{"compound": "N_Si near the Si3N4/Si(001) interface", "system": "z = 9.0 Å into Si, with z = 0 at interface 2", "method": "r²SCAN", "remark": "one site in one model; shallow levels aren't counted", "stable charge state at the Si VBM [e]": 0.00, "most stable charge state for a Fermi level at the Si conduction-band edge [e]": -1}